First-principles data

Calculations on a free-standing (11-20) film of 3 cation layers cut from hexagonal (P-3m1) La2O3 (indices based on a 3.9 × 3.9 × 6.1 Å unit cell, bare surfaces) with r2SCAN on r2SCAN+rVV10 geometries (remark: not checked against measurements) yield a surface formation energy (mean of both faces) of 1.11 J/m^2, an energy relative to the bulk hexagonal (P-3m1) phase of 951.8 meV per cation and a magnitude of the vacuum potential step across the slab of 0.01 eV.

With r2SCAN+rVV10, we obtain for wurtzite GaN with Sc on an Ga site and O on an N site, paired, at the 180° domain wall on (21-30) (kinked IDB*, kink spacing 2½ cells, migrating by kink motion, charge state +1, defect at fractional coordinates (0.333, 0.667, 0) and (0.333, 0.667, -0.5) of the nonpolar parent cell, one defect per 87 Å² of wall) (remark: not checked against measurements; uncorrected for its images' field, which can attract the wall) a defect–domain-wall binding energy (positive = attractive) of 0.098 eV and an abs(E_domain 1 − E_domain 2) of the defect of 0.305 eV.

Calculations on an unsupported 8-cation-layer slab model of the brookite TiO2 (100) surface (indices based on a 9.2 × 5.4 × 5.1 Å unit cell, bare surfaces) with one-shot HSE06 on r2SCAN+rVV10 orbitals and geometries (remark: not checked against measurements; these methods wrongly put other TiO2 phases below rutile) yield a ΔE vs. bulk rutile (P42/mnm) of 169.2 meV per cation and an E_bulk(parent crystal) − E_bulk(rutile, P42/mnm) of -42.7 meV per cation.

Calculations on one hafnium atom incorporated on the molybdenum sublattice of Mo3Si at 4.1 Å below the silicon-terminated (110) face with rev-vdW-DF2 (remark: this method missed its lab check on pure metals) yield a substitution energy E_sub (Hf on the Mo site, elemental solid reference states) of -0.15 eV.

Calculations on gaseous PH2(OH) (name: hydroxyphosphine) with ωB97M-V//ωB97X-D3(BJ) yield a cation relaxation energy (E_relaxed − E_neutral geometry) of -0.80 eV.

Calculations on one HF molecule in a-SiO2 (at one cell's limiting aperture, a ring window of 10 Si and 10 O atoms, centered 2.34 Å from the closest atom of the undeformed glass, nearest contact H–O 1.68 Å) with r2SCAN+rVV10 (remark: a learned potential made the glass) yield a site-to-site jump distance across the barrier of 4.9 Å, a Δr_max of the glass atoms (initial to final state of the jump) of 0.4 Å, an E_m of that single hop from its higher-energy site (coarser settings) of 0.37 eV and a diffusion barrier of that individual hop from its more stable site, with coarser settings of 0.48 eV.

With RPBE//rev-vdW-DF2, we obtain for the reaction CH2OH* → CH2* + OH* on Si-terminated TaSi2(10-12) an E_TS − E_IS, with the adsorbed reactant as initial state of 0.78 eV.

Calculations on the AlH(CH3)I adsorbate on the Al/Sc-terminated Al3Sc(111) facet with r2SCAN+rVV10//rev-vdW-DF2 (remark: the same calculation in rev-vdW-DF2 missed its lab check on binding energies; some starts fell apart, so it may be short-lived) yield an adsorption free energy in the harmonic approximation at 200 °C and 10 Pa of -0.73 eV, an adsorption free energy in the harmonic approximation at 300 °C and 10 Pa of -0.46 eV and an adsorption free energy in the harmonic approximation at 400 °C and 10 Pa of -0.20 eV.

Calculations on an O atom (bonded to 1 In and 2 Ga; 2.83 Å from the defect) at an O vacancy holding two H (charge 0; as two H on metals; the missing O was bonded to 1 In and 2 Ga; nearest metals Ga at 1.9 Å, In at 2.4 Å, In at 3.1 Å, Ga at 3.3 Å and Ga at 3.4 Å) in amorphous In-Ga-O with In:Ga = 1:2 with LAK on r2SCAN geometries (remark: such values missed their lab check; a learned potential made the glass; includes a lasting rearrangement of the glass) yield a nuclear quadrupole coupling constant C_Q of ¹⁷O of 5.59 MHz.

Calculations on pseudomorphic Rh on Ta(110) with rev-vdW-DF2 (remark: the same calculation in r2SCAN+rVV10 missed its lab check on wetting) yield an energy cost per film atom of growing monolayer 1 from strain-free bulk metal (negative when wetting is favoured) of -0.75 eV, a formation energy per atom of monolayer 2 relative to the unstrained bulk metal of 0.74 eV, a formation energy per atom of monolayer 3 relative to the unstrained bulk metal of 0.22 eV, a surface energy change Δγ at 1 ML, with the film metal referenced to its bulk of -1.56 J/m^2, a cohesive energy per atom of the first monolayer on the substrate, including film–substrate bonding, vs. free atoms (positive = bound) of 6.86 eV and a first-monolayer subsurface energy relative to the surface overlayer, per atom (negative if burial is favoured) of 0.34 eV.

With PBEsol on rescaled r2SCAN geometries (VASP), we obtain for platinum interstitial at a coherent twin boundary (CTB) lying on (111) in cubic Si [Fd-3m, No. 227] (charge state 0) (remark: not checked against measurements) a segregation energy at the lowest-energy site in the fault (negative = bound) of -0.195 eV.

Calculations on La2BiO2 [I4/mmm] (r2SCAN structure) with LAK yield a mean Fermi velocity v_F of 10.4 ×10⁵ m/s.

Calculations on Co-for-Si substitution at the (011) twin boundary of C54-TiSi2 (areal solute density 3.53 atoms/nm², lattice parameters ordered a < b < c) with PBEsol + Landauer transport (remark: the same calculation in r2SCAN missed its lab check on pure metals' clean boundaries; what a magnetic solute adds depends strongly on the functional; the functionals differ on the solute's moment; may not be converged; its magnetic state is unsure) yield a spin-resolved specific resistance (spin up) of 3.88 fΩ m² and a spin-resolved specific resistance (spin down) of 3.82 fΩ m².

Calculations on a water impurity in amorphous In2O3 (one extra H2O, in molecular form or as two OH groups) (mean over sites beside voids, Fermi level at the conduction band minimum, against water vapour) with DD-PBE0 (remark: a learned potential made the glass; not checked against measurements, and a related check on crystals missed; without dispersion) yield a formation energy (charge 0, as two hydroxyls) of -1.15 eV and a formation energy (charge 0, as a whole molecule) of -0.47 eV.

Calculations on gaseous VO⁺ (triplet, cation of: vanadium monoxide) with ωB97M-V//ωB97X-D3(BJ) (remark: the singlet is spin-contaminated, so the true gap is probably about twice this) yield an electronic energy of the singlet state with respect to the triplet state of 0.45 eV.

With ωB97M-V/SMD//B3LYP-D4, we obtain for Si–O bond cleavage in Si(OSiH3)2F-OSiH3 (SiO2 cluster model) by HF with H3PO4 in aqueous solution (reactants plus 3 explicit H2O, preformed etchant complex conc. 1 M, associative mechanism) (remark: this method missed its lab check; the change with temperature is unreliable) a largest free energy barrier at 80 °C measured from the reactants or any preceding minimum of 72.5 kJ mol⁻¹, a lg(k/s⁻¹) per bond from Eyring theory at 80 °C and c(preassociated etchant) = 1 mol/L of 2.1, a largest free energy barrier at 160 °C measured from the reactants or any preceding minimum of 90.6 kJ mol⁻¹ and a lg(k/s⁻¹) per bond from Eyring theory at 160 °C and c(preassociated etchant) = 1 mol/L of 2.0.

Calculations on the reaction CH3CHC(O)CHCHCHCH* + O* → CH3CHC(O)CHCHCHC* + OH* on the Ir(111) surface with harmonic transition-state theory on RPBE//rev-vdW-DF2 yield a log10 of the site-normalized forward rate constant in s⁻¹ at unit coverages, 200 °C of -0.3, a log10 of the site-normalized forward rate constant in s⁻¹ at unit coverages, 300 °C of 2.2, a log10 of the site-normalized forward rate constant in s⁻¹ at unit coverages, 400 °C of 4.0 and a log10 of the reverse rate constant in s⁻¹ at 300 °C, per site at unit coverages of 3.4.

Calculations on near-interface V_N, SiO2 on the polar faces of GaN (3.9 Å into the GaN from interface 1 (Ga-face (0001) GaN against SiO2), site bonded to 4 Ga) with HISS (remark: one site in one model; shallow levels aren't counted) yield a stable charge state q at E_F = E_V (GaN) of 3 e and an equilibrium charge state with E_F at the conduction band edge of GaN of -1 e.

With scalar-relativistic r2SCAN, we obtain for a single gas-phase pair of neutral Ni and Ga atoms (lowest state found, E(AB) − E(A) − E(B)) (remark: not checked against measurements) an interaction energy at a separation of 0.6 Å of 733.3 eV, an interaction energy at a separation of 0.7 Å of 432.1 eV, an interaction energy at a separation of 0.8 Å of 257.5 eV, an interaction energy at a separation of 0.9 Å of 154.4 eV, an interaction energy at a separation of 1 Å of 93.72 eV and an interaction energy at a separation of 1.1 Å of 56.49 eV.

Calculations on the aqueous cleavage of the Sn-O bond of Sn(CH3)(OH)2-OSn(OH)2CH3 (a cluster model of a tin-oxo resist) by HF2⁻ (3 further explicit waters, etchant at 1 mol/L, a path on which the metal first binds the new group) with B3LYP-D4/C-PCM (remark: this method missed its lab check; the metal has fewer neighbors than in many solids, so may react far more easily than its film; the metal may hold too few waters; ωB97M-V's barriers on metals are below measured ones; forms with a further bridge, which can be much lower, were left out) yield a Gibbs free energy increase at 25 °C between the two points that define the ωB97M-V barrier of 26.0 kJ mol⁻¹.

With r2SCAN+rVV10, we obtain for La_Hf–V_O complex at the 180° (100) domain wall in orthorhombic Pca2_1 Hf0.5Zr0.5O2 (reversal of the tetragonal pattern without a polar-layer shift, cations ordered on alternate planes normal to c, one defect of charge +1 per 51 Å² of wall, at (0, 0, 0) and (-0.25, -0.25, 0.25) of the nonpolar prototype cell, O site in 3-fold coordination) (remark: not checked against measurements; uncorrected for its images' field, which can attract the wall) an abs(E_domain 1 − E_domain 2) of the defect of 0.006 eV.

With r2SCAN+rVV10//rev-vdW-DF2, we obtain for the reaction Ni(dmap)* → Ni(CH3N(CH3)CH2C(CH3)O)* + H* on Ni/Si-terminated NiSi(111) (dmap: 1-dimethylamino-2-propoxide) (remark: the same calculation in rev-vdW-DF2 missed its lab check; the barrier may be too low, as DFT didn't follow the whole path) an E_TS − E_IS, with the adsorbed reactant as initial state of 1.94 eV.

With ωB97X-D3(BJ), we obtain for gaseous Sc(OMe) (name: methoxoscandium) a Hirshfeld charge q(Sc) of 0.23 e and a sum of Hirshfeld atomic charges over the OCH3 ligand of -0.23 e.

Calculations on a single Cu adatom on two layers of pseudomorphic Au on Ru(0001) with transition-state theory on r2SCAN+rVV10 (remark: not checked against measurements; the added element's arrangement is assumed) yield a hopping rate per path in the easiest direction at 25 °C of 8.2e+10 s⁻¹.

Calculations on a free-standing ZrO2 slab (parent phase: monoclinic P21/c, orientation: (011), cation layers: 8) (H2O adsorbed on both faces, 5 per 38 Å² on each) with one-shot HSE06 on r2SCAN+rVV10 orbitals and geometries (remark: not checked against measurements; some molecules are loosely bound and turn easily; sensitive to the arrangement of H; the k-mesh can miss a band edge) yield a bulk-referenced electron affinity (average of the two surfaces) of 1.27 eV.

With HISS, we obtain for Ge dangling bond with two Ge and one O back bonds near the Ge(001)/Al2O3 interface (0.3 Å into the Ge from interface 2, the lower (001) face of Ge against Al2O3, total charge 0, reaction: Ge• + H2 → Ge-H + H) (remark: one path at one site in one model; the released atom ends up bonded, not free; an end point may not be fully relaxed; more than one step, with one saddle converged; the path dips below its start; not checked against measurements) an activation energy of the forward reaction of 1.01 eV.

With r2SCAN+rVV10 on rescaled rev-vdW-DF2 geometries, we obtain for Rh(110) with one Rh atom 4.0 Å below the surface replaced by Ag (remark: the same calculation in rev-vdW-DF2 missed its lab check on pure metals) a substitution energy E_sub (Ag on the Rh site, elemental solid reference states) of 1.06 eV and a segregation energy relative to the equivalent site 5.2 Å below the surface (negative if this site is favored) of -0.05 eV.

Calculations on the gas-phase reaction CuCp(PEt3) → CuCp + PEt3 with r2SCAN-D4//PBE0-D3(BJ) (remark: this method missed its lab check) yield a BDE at 298 K of 265.6 kJ mol⁻¹.

Calculations on the gas-phase DEA reaction RuOBr4 + e⁻ → RuBr4⁻ + O with PBE0-D3(BJ)//ωB97X-D3(BJ) (remark: not checked against measurements; a ground state's spin is unsure) yield a minimum energy thermochemically required for the reaction at 0 K of -0.75 eV.

Calculations on AlHCl2 adsorbed on Al-terminated γ-TiAl(110) with rev-vdW-DF2 (remark: this method missed its lab check) yield a chemisorption or physisorption energy (negative if bound) of -1.96 eV and a formation energy (reference species: Al(s), HCl(g), H2(g)) of -3.63 eV.

Calculations on gaseous Zr(NMe2)(OH) (name: (dimethylamido)(hydroxo)zirconium) with PBE0-D3(BJ)//ωB97X-D3(BJ) (remark: a ground state's spin is unsure) yield an electronic energy difference (triplet minus singlet) of -0.03 eV.

With HSE06-D3//r2SCAN+rVV10, we obtain for N2O on hydroxylated β-phase Ga2O3(010), 5.8 terminal and 5.8 bridging OH per nm² (non-dissociative adsorption, θ = 0.73 nm⁻²) (remark: not checked against measurements) an E_slab+ads − E_slab − E_ads,free of -0.31 eV.